First-principles data

Ag<sub>2</sub>P<sub>2</sub>O<sub>5</sub>F<sub>2</sub> [C2/c, no. 15]; r²SCAN+rVV10; V/N: 13.1 Å³ per atom